Simulation summary

NbMn2Pt3 (P4/mmm)
functional: r²SCAN
abs(m_spin) on Nb (SOC): 0.19 μ_B
abs(m_spin) on Mn (SOC): 4.03 μ_B

Cr2W3O12 (R-3)
functional: r2SCAN+U
abs(m_spin) on Cr (SOC): 2.38 μ_B